* 4H-SiC (space group P63mc), B on Si's site next to Be on Si's site, in its lowest form at each charge: DD-r2SCAN (remark: not checked against measurements) relaxation volume ΔV_rel of the 0 charge state -5.5 Å³, formation energy sensitivity to equibiaxial tensile strain in the (001) plane for the defect with charge 0, ∂E_form/∂ε 197 meV/%, minimum ∂E_form/∂ε over orientations, uniaxial tension along [100] with lateral relaxation, charge state 0 29 meV/%, strain derivative of the defect formation energy for uniaxial stress along [100] (tensile strain positive), charge state 0, maximum over defect orientations 125 meV/%
* cubic indium sesquioxide, defect pair of gallium substituting for indium and silicon substituting for indium, in its lowest form at each charge: hybrid DFT (HSE06) (remark: not checked against measurements) ΔV_rel (q = +1, EF = EV) -16.8 Å³, ΔV_rel (q = +1, EF = EC) -10.9 Å³, minimum dE_f/dε over defect orientations for biaxial tensile strain in the (001) plane, q = +1, EF at the VBM 108 meV/%, maximum dE_f/dε over defect orientations for biaxial tensile strain in the (001) plane, q = +1, EF at the VBM 234 meV/%, dE_f/dε for uniaxial stress ∥ [110] (ε > 0 in tension, q = +1, EF = E_VBM, min. over orientations) -31 meV/%, formation energy change per unit tensile strain under [110] uniaxial stress, highest value over orientations, q = +1, EF at the valence band maximum 104 meV/%
* Si2N2O (space group Cmc21), Al on Si's site next to Al on Si's site, in its lowest form at each charge: DD-r2SCAN (remark: not checked against measurements) ΔV_rel (q = -1, EF = EV) 14.7 Å³, ΔV_rel (q = -1, EF = EC) 4.5 Å³
* rutile stannic oxide (space group P4_2/mnm, no. 136), defect pair of indium substituting for tin and antimony substituting for tin, in its lowest form at each charge: DFT (r2SCAN) (remark: not checked against measurements) relaxation volume ΔV_rel of the 0 charge state 1.2 Å³, formation energy sensitivity to equibiaxial tensile strain in the (001) plane for the defect with charge 0, ∂E_form/∂ε -14 meV/%, ∂E_form/∂ε for [100] uniaxial loading with free lateral relaxation, tensile strain positive, charge 0 -3 meV/%
* Ge (germanium), interstitial vanadium atom, in its lowest form at each charge: hybrid DFT (HSE06) (remark: a doubtful electronic state) ΔV_rel (q = +1, EF = EV) 12.3 Å³, ΔV_rel (q = +1, EF = EC) 20.4 Å³, minimum dE_f/dε over defect orientations for biaxial tensile strain in the (001) plane, q = +1, EF at the VBM -87 meV/%, maximum dE_f/dε over defect orientations for biaxial tensile strain in the (001) plane, q = +1, EF at the VBM -65 meV/%, dE_f/dε for uniaxial stress ∥ [110] (ε > 0 in tension, q = +1, EF = E_VBM, min. over orientations) -43 meV/%, formation energy change per unit tensile strain under [110] uniaxial stress, highest value over orientations, q = +1, EF at the valence band maximum -32 meV/%
* zinc-blende InP (space group F-43m), Si on In's site next to a vacancy of P, in its lowest form at each charge: DFT (r2SCAN) (remark: the pair may not be bound) ΔV_rel (q = +2, EF = EV) -3.6 Å³, ΔV_rel (q = +2, EF = EC) 23.8 Å³, slope of defect formation energy vs. (001) biaxial tensile strain, charge state +2, Fermi level at VBM 14 meV/%, dE_f/dε for uniaxial stress ∥ [110] (ε > 0 in tension, q = +2, EF = E_VBM, min. over orientations) -7 meV/%, formation energy change per unit tensile strain under [110] uniaxial stress, highest value over orientations, q = +2, EF at the valence band maximum 21 meV/%
* diamond cubic Si (space group Fd-3m), S on Si's site next to Zn on Si's site, in its lowest form at each charge: DFT (r2SCAN) ΔV_rel (q = +1, EF = EV) 1.1 Å³, ΔV_rel (q = +1, EF = EC) -1.8 Å³, minimum dE_f/dε over defect orientations for biaxial tensile strain in the (001) plane, q = +1, EF at the VBM -42 meV/%, maximum dE_f/dε over defect orientations for biaxial tensile strain in the (001) plane, q = +1, EF at the VBM 9 meV/%, dE_f/dε for uniaxial stress ∥ [110] (ε > 0 in tension, q = +1, EF = E_VBM, min. over orientations) -33 meV/%, formation energy change per unit tensile strain under [110] uniaxial stress, highest value over orientations, q = +1, EF at the valence band maximum 31 meV/%
* GaAs (gallium(III) arsenide), defect pair of silicon substituting for arsenic and silicon substituting for arsenic, in its lowest form at each charge: DD-r2SCAN relaxation volume ΔV_rel of the 0 charge state -1.7 Å³, (dE_f/dε_∥)_min over orientations, (001) biaxial strain, tension positive, q = 0 -23 meV/%, maximum dE_f/dε over defect orientations for biaxial tensile strain in the (001) plane, charge state 0 74 meV/%, minimum ∂E_form/∂ε over orientations, uniaxial tension along [110] with lateral relaxation, charge state 0 -35 meV/%, strain derivative of the defect formation energy for uniaxial stress along [110] (tensile strain positive), charge state 0, maximum over defect orientations 107 meV/%
* cubic Au (gold) (space group Fm-3m, no. 225), interstitial fluorine atom, most stable site, F next to 4 Au: DFT (r2SCAN) (remark: rough, from a coarse k-mesh) relaxation volume ΔV_rel 18.4 Å³
* wurtzite AlN (space group P63mc), Ca on Al's site next to Si on Al's site, in its lowest form at each charge: DFT (r2SCAN) (remark: not checked against measurements) relaxation volume ΔV_rel of the 0 charge state 8.7 Å³, formation energy sensitivity to equibiaxial tensile strain in the (001) plane for the defect with charge 0, ∂E_form/∂ε -223 meV/%, minimum ∂E_form/∂ε over orientations, uniaxial tension along [100] with lateral relaxation, charge state 0 -102 meV/%, strain derivative of the defect formation energy for uniaxial stress along [100] (tensile strain positive), charge state 0, maximum over defect orientations -68 meV/%
* beta-Ga2O3 (space group C2/m), S on O's site next to a vacancy of O, in its lowest form at each charge: hybrid DFT (HSE06) (remark: the pair may not be bound; not checked against measurements) ΔV_rel (q = +4, EF = EV) 15.8 Å³, ΔV_rel (q = +4, EF = EC) 45.5 Å³, slope of defect formation energy vs. (001) biaxial tensile strain, charge state +4, Fermi level at VBM -90 meV/%, dE_f/dε (uniaxial stress ∥ [100], tensile ε > 0, q = +4, EF = E_VBM) 53 meV/%
* GaN (gallium(III) nitride), defect pair of germanium substituting for gallium and lithium substituting for gallium, in its lowest form at each charge: HSEsol (remark: not checked against measurements) ΔV_rel (q = -1, EF = EV) -0.4 Å³, ΔV_rel (q = -1, EF = EC) -6.3 Å³, slope of defect formation energy vs. (001) biaxial tensile strain, charge state -1, Fermi level at VBM 30 meV/%, dE_f/dε for uniaxial stress ∥ [100] (ε > 0 in tension, q = -1, EF = E_VBM, min. over orientations) 9 meV/%, formation energy change per unit tensile strain under [100] uniaxial stress, highest value over orientations, q = -1, EF at the valence band maximum 11 meV/%